Computed values

* K$_2$CaPbI$_6$ in Fm$\bar{3}$m, No. 225: MS-B86bl (remark: doubtful: it includes the strain energy of another functional's geometry) energy of formation -1.25 eV per atom
* PtAgRu$_6$ in P4/mmm, No. 123: HSE06 energy of formation 0.41 eV per atom
* Ti$_3$S$_3$SeTe$_2$ in Cm, No. 8: rev-vdW-DF2 energy of formation -1.05 eV per atom
* Co$_3$IrNi$_2$ in P2/m, No. 10: r2SCAN+rVV10 energy of formation 0.03 eV per atom
* Hf4Si2AsS in P-6m2: MACE-MPA-0 (machine-learned potential) energy of formation -0.90 eV per atom
* PbCd4Se5 in Imm2: PBEsol energy of formation -0.48 eV per atom
* SnMgS$_2$ in I$\bar{4}$2d, No. 122: r2SCAN energy of formation -0.84 eV per atom
* Y4PdPtAl2 in Pmm2: r2SCAN energy of formation -0.80 eV per atom
* HfSnS$_2$Te$_2$ in P$\bar{3}$m1, No. 164: vdW-DF2 energy of formation -0.59 eV per atom
* C$_4$H$_3$OsO$_4$P in Cc, No. 9: r2SCAN+D3(BJ) energy of formation -0.54 eV per atom
* RbLi2BrCl2 in Immm: HSE06 energy of formation -1.92 eV per atom
* LiBa2CuSb2 in P-6m2: PET-OMat-S (machine-learned potential) energy of formation -0.79 eV per atom
* Zr3SSe2Te3 in P3m1: rMS-RPBEl (remark: doubtful: it includes the strain energy of another functional's geometry) energy of formation -1.14 eV per atom
* RuNi$_2$AgCu$_4$ in R$\bar{3}$m, No. 166: BEEF-vdW (remark: doubtful: it includes the strain energy of another functional's geometry) energy of formation 0.25 eV per atom
* PbMgZn$_2$Te$_4$ in P3m1, No. 156: LDA energy of formation -0.38 eV per atom
* InGaSSe$_2$ in P3m1, No. 156: r2SCAN (remark: doubtful: it includes the strain energy of another functional's geometry) energy of formation -0.57 eV per atom
* SrMgSi4 in P6/mmm: LDA energy of formation -0.16 eV per atom
* BaAg$_2$SnSe$_4$ in I$\bar{4}$2m, No. 121: PBEsol energy of formation -0.69 eV per atom
* Mn2Ni4SiGe in P4/mmm: PBEsol energy of formation -0.31 eV per atom
* TiPd$_6$Bi in P4/mmm, No. 123: r2SCAN energy of formation -0.44 eV per atom
* Sr$_4$N$_2$HBr in R$\bar{3}$m, No. 166: RPA@r2SCAN energy of formation -1.13 eV per atom
* HfNbSi$_4$C$_6$ in Cm, No. 8: PBEsol energy of formation 0.01 eV per atom
* HfIrAg in Cmcm, No. 63: r2SCAN+rVV10 energy of formation -0.50 eV per atom
* PrScSb in I4/mmm, No. 139: PBEsol energy of formation -0.82 eV per atom
* ZrSiSe$_4$ in I4$_1$/amd, No. 141: PBEsol energy of formation -0.76 eV per atom
* HfZr$_2$TaSe$_8$ in P2/m, No. 10: optB88-vdW energy of formation -1.28 eV per atom
* Mg$_2$LaZnAs$_3$ in P6$_3$/mmc, No. 194: PBEsol energy of formation -0.77 eV per atom
* Bi3InTe6 in R3m: BLYP (remark: doubtful: it includes the strain energy of another functional's geometry) energy of formation -0.17 eV per atom
* Zr$_5$Bi$_4$ in P6$_3$/mcm, No. 193: optB88-vdW (remark: doubtful: it includes the strain energy of another functional's geometry) energy of formation -0.29 eV per atom
* CrMn2Ir3 in Amm2: MACE-MPA-0 (machine-learned potential) energy of formation -0.20 eV per atom
* W$_2$NbSe$_6$ in Cm, No. 8: rev-vdW-DF2 energy of formation -0.65 eV per atom
* Co$_4$CuSn$_5$ in P4/mmm, No. 123: PBEsol energy of formation 0.13 eV per atom